An O atom (bonded to 2 In and 1 Ga; 2.38 Å from the defect) at an O vacancy (charge 0; the missing O was bonded to 1 In, 2 Ga and 1 Zn; nearest metals Zn at 1.5 Å, Ga at 1.7 Å, Ga at 2.3 Å, In at 2.4 Å and Ga at 3.7 Å) in InGaZnO4 (amorphous, low density, 5.53 g/cm³) was studied in DFT-r2SCAN (remark: such values missed their lab check; a learned potential made the glass), where its C_Q (e²qQ/h) of ¹⁷O equals 5.83 MHz and its EFG tensor asymmetry equals 0.30. Within r2SCAN+rVV10, the etch step (*O)3Si(OH) + HF(g) → (*O)2SiF(OH) + *OH (HF breaking the Si-O back bond) on amorphous SiO2 surface bearing 4.1 OH per square nanometre (starting geometry around one Si atom: Si-O bonds of 1.59, 1.61, 1.64 and 1.65 Å, in a cell of 1.45 nm²) (remark: not checked against measurements; one patch of a glass that a learned potential made; one site of one small amorphous model; the surface is metastable, as it has a lower form) is found to have an E_ads of the reactant prior to reaction (more negative = stronger binding) of -0.74 eV, a product energy with respect to the separated reactants of -0.21 eV and an energy change of reaction from isolated reactants to product, best site found of -1.44 eV.